Calculated properties

Q: What does DFT (r2SCAN) give for tetragonal CeC2 (I4/mmm)?
A: The density is 5.87 g/cm³, the energy above competing phases is -1 meV/atom, the cohesive energy is 6.71 eV/atom and the states at Fermi level is 0.66 per eV per atom.
Experiment gives CeC2 (I4/mmm) a density of 5.56 g/cm³ (X-ray density).

Q: What does DFT (r2SCAN) give for tetragonal CaDy3Mn4Si4 (P4mm)?
A: The density is 6.12 g/cm³, the energy above competing phases is 18 meV/atom and the states at Fermi level is 0.58 per eV per atom.

Q: What does DFT-PBEsol give for orthorhombic CuGeHf (Pnma)?
A: The density is 11.29 g/cm³, the energy above competing phases is 12 meV/atom and the states at Fermi level is 0.43 per eV per atom.

Q: What does DFT (r2SCAN) give for monoclinic O4SiTh (P21/c)?
A: The density is 7.21 g/cm³, the energy above competing phases is 13 meV/atom and the cohesive energy is 7.28 eV/atom.
Experiment gives it a density of 7.1 g/cm³ (huttonite (monazite group), natural mineral).

Task: estimate the DFT (r2SCAN) result for cubic AgCu4Y (F-43m).
Answer: density 8.41 g/cm³, energy above competing phases -31 meV/atom, cohesive energy 3.98 eV/atom and states at Fermi level 0.59 per eV per atom

Q: What does DFT (r2SCAN) give for monoclinic In16TaTi47 (Cm)?
A: The density is 6.05 g/cm³, the cohesive energy is 4.35 eV/atom and the states at Fermi level is 0.748 per eV per atom.

Task: estimate the DFT (r2SCAN) result for Bi7MoSi8O28 (P1).
Answer: density 6.35 g/cm³, energy above competing phases 69 meV/atom and cohesive energy 5.41 eV/atom

Q: What does r2SCAN+rVV10 give for KInCr2O8 (R-3)?
A: The density is 3.90 g/cm³, the energy above competing phases is -44 meV/atom and the cohesive energy is 4.76 eV/atom.

Q: What does r2SCAN+U give for cubic Mn3O8Zn2 (P4332)?
A: The density is 5.13 g/cm³.
As measured, Mn3O8Zn2 (ordered spinel) has a density of 5.06 g/cm³ (X-ray density).

Q: What does DFT (r2SCAN) give for tetragonal PdPrSb2 (P4/nmm)?
A: The density is 8.05 g/cm³, the energy above competing phases is 8 meV/atom and the states at Fermi level is 0.61 per eV per atom.

Q: What does DFT (r2SCAN) give for ZnAlAsS (R3m)?
A: The density is 3.90 g/cm³, the energy above competing phases is 2 meV/atom and the cohesive energy is 3.52 eV/atom.

Q: What does r2SCAN+rVV10 give for orthorhombic Na2PdS2 (Cmc21)?
A: The density is 3.70 g/cm³, the energy above competing phases is -21 meV/atom and the cohesive energy is 3.56 eV/atom.

Task: estimate the optB86b-vdW result for half-Heusler TiPtSn (F-43m).
Answer: density 10.14 g/cm³ and energy above competing phases -161 meV/atom

Task: estimate the r2SCAN+rVV10 result for tetragonal AgInTe4Zn2 (I-4).
Answer: density 5.84 g/cm³, energy above competing phases 7 meV/atom and cohesive energy 2.80 eV/atom

Task: estimate the DFT (r2SCAN) result for AgBiO2 (P21/m).
Answer: density 8.09 g/cm³, energy above competing phases 13 meV/atom and cohesive energy 3.56 eV/atom

Task: estimate the DFT (r2SCAN) result for cubic BaO4Sr3 (Pm-3m).
Answer: density 5.26 g/cm³, energy above competing phases 43 meV/atom and cohesive energy 5.22 eV/atom

Task: estimate the DFT (r2SCAN) result for rock-salt GeTe.
Answer: density 6.19 g/cm³ and cohesive energy 3.07 eV/atom
When GeTe (Fm-3m) is measured, the density is 6.16 g/cm³ (cubic, 298 K). When GeTe (R3m) is measured, the cohesive energy is 589 kJ/mol (heats of formation).

Task: estimate the DFT (r2SCAN) result for tetragonal Cu2Ga3Hf2 (I4/mmm).
Answer: density 10.53 g/cm³, energy above competing phases 133 meV/atom, cohesive energy 4.45 eV/atom and states at Fermi level 0.34 per eV per atom

Task: estimate the r2SCAN+U result for Ho3CoO6 (Cmc21).
Answer: density 8.33 g/cm³ and energy above competing phases 29 meV/atom

Task: estimate the r2SCANh result for η2-CuAl (C2/m).
Answer: density 5.50 g/cm³ and energy above competing phases -16 meV/atom
Experiment gives it a density of 5.31 g/cm³ (η).

Q: What does r2SCAN+U give for BaCoTeO6 (P312)?
A: The density is 5.38 g/cm³ and the energy above competing phases is 3 meV/atom.

Q: What does r2SCAN+rVV10 give for orthorhombic Sb3Sc4Te (Cmmm)?
A: The density is 5.56 g/cm³, the energy above competing phases is 8 meV/atom, the cohesive energy is 4.68 eV/atom and the states at Fermi level is 0.29 per eV per atom.

Q: What does DFT (r2SCAN) give for Nb3W2B6 (Cmmm)?
A: The density is 10.34 g/cm³, the energy above competing phases is 4 meV/atom, the cohesive energy is 7.23 eV/atom and the states at Fermi level is 0.35 per eV per atom.

Task: estimate the DFT (r2SCAN) result for monoclinic CuSc2Si (P21/m).
Answer: density 4.18 g/cm³, energy above competing phases 111 meV/atom, cohesive energy 4.66 eV/atom and states at Fermi level 0.54 per eV per atom

Q: What does DFT (r2SCAN) give for Ga36ON36 (Cm) (no spin)?
A: The density is 6.07 g/cm³ and the cohesive energy is 4.42 eV/atom.

Task: estimate the DFT (r2SCAN) result for cubic BAs (F-43m).
Answer: density 5.20 g/cm³, energy above competing phases 19 meV/atom and cohesive energy 4.63 eV/atom
When it is measured, the density is 5.22 g/cm³.

Q: What does r2SCAN+rVV10 give for tetragonal Sb2Zn3 (P42/nmc)?
A: The density is 6.02 g/cm³, the energy above competing phases is 46 meV/atom, the cohesive energy is 2.13 eV/atom and the states at Fermi level is 0.03 per eV per atom.
In the lab, Sb2Zn3 (orthorhombic) shows a density of 6.33 g/cm³.

Task: estimate the DFT (r2SCAN) result for Ge3As2P (C2/m).
Answer: density 4.57 g/cm³, energy above competing phases 1 meV/atom and cohesive energy 3.51 eV/atom

Q: What does hybrid DFT (HSE06) give for orthorhombic O3SiZn (Cmme)?
A: The density is 3.35 g/cm³ and the energy above competing phases is 32 meV/atom.
As measured, O3SiZn (amorphous) has a density of 3.86 g/cm³ (glass).

Q: What does r2SCAN+rVV10 give for orthorhombic BaGe2O5 (Cmce)?
A: The density is 6.22 g/cm³, the energy above competing phases is -2 meV/atom and the cohesive energy is 5.39 eV/atom.

Task: estimate the DFT (r2SCAN) result for Sr2GdRuO6 (P21/c).
Answer: density 6.32 g/cm³, energy above competing phases -15 meV/atom and cohesive energy 5.78 eV/atom

Task: estimate the DFT (r2SCAN) result for orthorhombic B6Fe2Y (Immm).
Answer: density 5.50 g/cm³, energy above competing phases 34 meV/atom, cohesive energy 6.07 eV/atom and states at Fermi level 0.23 per eV per atom